| Compound | Space group | Case | Method | Remark | Result |
|---|---|---|---|---|---|
| As-doped Mo(111) (one substitutional As in the topmost layer) | - | - | rev-vdW-DF2 | this method missed its lab check on pure metals | E_form(As_Mo) with respect to AsH₃(g) − 3/2 H₂(g) and solid Mo -3.02 eV; ΔE_seg (this site minus the equivalent site at 5.2 Å depth) -2.86 eV |
| the aqueous cleavage of the B-N bond of B(OH)2-NHBH2 (a cluster model of boron nitride) by water | - | 3 further explicit waters, in pure water, associative path | ωB97M-V/SMD//B3LYP-D4 | this method missed its lab check | complexation free energy at 25 °C (reactant complex minus separated reactants) 17.3 kJ/mol; G_rel of the 1st TS (forming B–O bond, 25 °C, zero at separated reactants) 49.9 kJ/mol; Gibbs free energy change for forming the intermediate adduct from the separated reactants at 25 °C 41.9 kJ/mol; G_rel of the second TS (B–N bond rupture with 4 H transfers, 25 °C, isolated reactants = 0) 106.2 kJ/mol; ΔG(separated reactants → product complex) at 25 °C -17.4 kJ/mol |
| wurtzite AlN with In on 12.5% of the cation sites and La on 12.5% of the cation sites | - | stress-free, one quasi-random Al36In6La6N48 cell | HSE | the same calculation in r2SCAN+rVV10 missed its lab check | k_t^2 6.5 % |
| anatase TiO₂ | I4₁/amd | V(O)-Hᵢ complex, charge +1, atom: Ti with 6 O at 1.91 to 2.02 Å, 4.3 Å from the defect | HSE06 ΔSCF on r2SCAN geometries | such values missed their lab check, which had only other elements; the H fills the vacancy | Ti 2p core-level shift relative to the perfect crystal 0.18 eV |
| one Mn atom on free-standing graphene with a trivacancy | - | - | HSE06+rVV10 on r2SCAN+rVV10 geometries | the same calculation in r2SCAN+rVV10 missed its lab check | binding energy at the global-minimum site with respect to the free atom, positive if bound 5.34 eV; energy at the most stable site relative to an adatom on the pristine sheet -5.31 eV |
| gas-phase reaction Hf(CH3O)(MeCp)2(CH3) → Hf(CH3O)(MeCp)2 + CH3 | - | - | a collision-limit estimate on PBE0-D3(BJ) with Lindemann falloff | not checked against measurements | log10 of the upper limit to the rate constant in s⁻¹ at 300 °C in 100 Pa of N₂ -5.3 |
| one Ne atom on free-standing graphene with a divacancy | - | in the van der Waals well | r2SCAN+rVV10 | - | distance from the midplane of the sheet 2.77 Å; lateral offset from the center of the defect 0.03 Å; Bader charge on Ne -0.01 e; nearest-neighbor distance from guest Ne to sheet C 3.27 Å; maximum displacement d_max of any atom in the sheet 0.00 Å; net spin magnetisation 0.00 μ_B |
| half-Heusler MgNiSb | - | crystal structure from r2SCAN | r2SCAN + Boltzmann transport with a constant mean free path | this method missed its lab check | ordinary low-field Hall coefficient R_H at 295 K (negative for electrons) 2.18 ×10⁻¹⁰ m³/C |
| 0.25 ML O(hcp)/Ru(0001)-(2×2) | - | surface Ru atom (bonded to H and 9 Ru; 1.2 Å below the adsorbate-free surface's top heavy atom) beside intact adsorbed butanal, coverage = 0.99/nm2 | r2SCAN+rVV10 | - | d_Ru-H 1.93 Å; shortest Ru-Ru bond distance 2.57 Å; d_max(Ru–Ru) 2.74 Å |
| HfO₂:Sr (Pca2₁, 3.12% cation-site substitution, 1.56% of O sites vacant for charge balance) | - | (111)-oriented film at -3% epitaxial strain, biaxial, one Hf₃₁SrO₆₃ special quasirandom structure, uniform switching through the t-phase | r2SCAN+rVV10 | this method missed its lab check; the tetragonal structure is no minimum here, so the path may pass by others; real films switch at far lower fields | intrinsic switching field from the maximum slope of the energy path, forward 20.1 MV/cm; intrinsic E_c from the steepest slope of the path (backward) 16.2 MV/cm |
| SiHCl(ads) on TiSi(210) (Si-term., b < c < a) | - | - | rev-vdW-DF2 | this method missed its lab check | energy of formation from SiH₄(g), HCl(g) and H₂(g) -1.63 eV |
| polar orthorhombic (Pca21) ZrO₂ with Ti on 9.38% of the cation sites | - | unstressed, one Zr₂₉Ti₃O₆₄ SQS, uniform polarization inversion, polar → tetragonal → reversed polar | r2SCAN+rVV10 | - | mean anion–cation relative displacement 0.534 Å; Z* of an anion averaged over its travel -1.96 e |
| alpha-quartz SiO2 | P3221 | Ge on Si's site, net spin 0 μB at charge 0 and 1 μB at charge -1 | HISS | the same atoms are lower as another defect; from an extrapolated curve; such values missed their lab check | relaxation energy in charge state -1, from the equilibrium geometry of charge state 0 2.81 eV |
| a-Al₂O₃ (7.2 OH/nm²) | - | MoO2Cl2 adsorbed on a full inhibitor layer of butyltrihydroxysilane (bound by Si(nBu)(OH)3 + OH* → SiC4H11O3* + H2O; 3.6 per nm²), in-plane cell area 1.11 nm², pressure of the gas 10 Pa | transition-state theory on HSE06-D3(BJ)//r2SCAN+rVV10 | not checked against measurements; one patch of a glass that a learned potential made; the slab has a lower form; with estimated vibrations | lg θ_eq for molecular adsorption at 400 °C, with no reactions considered -7.5 |
| amorphous indium-zinc oxide (5:1 In:Zn) | - | In atom (bonded to 5 O; 3.29 Å from the defect) at an O vacancy (charge 0; the missing O was bonded to 3 In and 1 Zn; nearest metals In at 1.8 Å, Zn at 2.4 Å, In at 2.6 Å, In at 2.7 Å and In at 3.0 Å) | HSE06 on r2SCAN geometries | such values missed their lab check, which had only other elements; a learned potential made the glass; it may ionize in a larger cell | ¹¹⁵In quadrupole coupling C_Q (eQV_zz/h) 212 MHz |
| 4H-SiC | P63mc | Mn on Si's site, on the hexagonal site of Si, net spin 4 μB at charge -1 and 5 μB at charge -2 | DD-r2SCAN | - | offset ΔQ of the potential energy curve minima for charge states -1 and -2 0.69 amu^½ Å; largest atomic displacement between the -1 and -2 charge states 0.08 Å |